{"formula": "lutetium aluminum oxide LuAlO3", "sg": "R-3, rhombohedral", "xc": "HSE03", "computed energy gap [eV]": 6.5}
{"formula": "ordered Cd0.5Hg0.5S", "sg": "P3m1, trigonal", "case": "+1.5% biaxial strain in the (0001) plane, other dimensions held", "xc": "PBE0@PBE", "computed energy gap [eV]": 1.8}
{"formula": "GaAl2As3", "sg": "I-4m2", "xc": "DFT-r2SCAN", "computed energy gap [eV]": 1.7}
{"formula": "ordered In0.25Ga0.75Te0.25Se0.75", "sg": "P3m1, trigonal", "case": "+3% uniaxial strain along [11-20]", "xc": "B3LYP", "remark": "doubtful: the step to a band edge, which was taken from another method's bands, may not hold here", "computed energy gap [eV]": 0.5}